HISS gives In5GaAs2Sb4(100) (C2, monoclinic) (slab thickness = 20.1 Å) an ionization potential of 5.1 eV.

PBEsol gives CsKSiH6(110) (F-43m, cubic) (slab thickness = 8.6 Å) an ionization potential of 4.3 eV.

LDA predicts that BaBi2O6(11-20) (P-31m, trigonal) (slab thickness = 11.2 Å) has an ionization potential of 7.2 eV.

PBEsol predicts that ZnGa4As4S(11-20) (R3m, rhombohedral) (slab thickness = 4.0 Å) has an ionization potential of 5.3 eV.

HSEsol gives ordered In0.8Ga0.2P(100) (I-4m2, tetragonal) (slab thickness = 8.2 Å) an ionization potential of 5.7 eV.

r²SCAN predicts that In3Ga2As4Sb(010) (Cm, monoclinic) (slab thickness = 8.5 Å) has an ionization potential of 5.1 eV.

TASK predicts that Tl3Cd2I7(010) (Pbam, orthorhombic) (slab thickness = 7.4 Å) has an ionization potential of 6.1 eV.

PBEsol predicts that MgAgCl3(010) (P2_1/m, monoclinic) (slab thickness = 13.0 Å) has an ionization potential of 6.5 eV.